Formula	Functional	Remark	Reaction energy for separately adsorbed reactants and products [eV]
the reaction NH* + O* → OH* + N* on Ru(10-15)	r2SCAN+rVV10//rev-vdW-DF2	not checked against measurements	0.09